Simulation summary

Formula; Symmetry; Case; Method; Remark; Substitution energy [eV]
TaSi2 (tantalum disilicide); P3212; Co_Ta, 1 in every 9 substituted; r2SCAN+rVV10; -; 2.40
HgTl4S2; P-1; I_S, 1 in every 10 substituted; r2SCAN+rVV10+SOC; doubtful: it includes the strain energy of another functional's geometry; -0.11
Y2Cu4SnGe3; C222; Pt substituting for Cu (site 3 of 3), 1 in 12; LDA; doubtful: it includes the strain energy of another functional's geometry; -1.02
stannite-type Cu2CdSiTe4; -; Ir_Cd, 1 in every 4 substituted; OFR2; doubtful: it includes the strain energy of another functional's geometry; 2.03